DFT results

## 3C-SiC (F-43m), Te on C's site, charge +2, no free-carrier scattering
HSE06 (partly with r2SCAN force constants) + T-matrix and Boltzmann transport results
remark: the same calculation in r2SCAN missed its lab check on dopants that give free carriers; the defect's scattering is probably a little low; may not be converged in the phonon mesh
threshold defect concentration (10% decrease in lattice thermal conductivity κ_lat, 300 K): 1.4e+18 cm^-3
threshold defect concentration (50% decrease in lattice thermal conductivity κ_lat, 300 K): 3.6e+19 cm^-3